Simulation summary

compound, space group, case, theory, remark, density of states within about 0.2 eV of the Fermi level [states/eV per atom]
YIn3, -, "thin film exposing the (111) face, about 11 Å thick, with Pb for the outermost In", r2SCAN, doubtful, 0.422
Al2Cu, -, "thin film exposing the (110) face, about 12 Å thick, with In for the outermost Al", PBE, -, 0.332
ScSbSeTe2, "R3m, no. 160", "two-dimensional crystal, 2 layers", rev-vdW-DF2, doubtful, 0.215
ZrTiSi2, P21/m, -, PBEsol, -, 0.297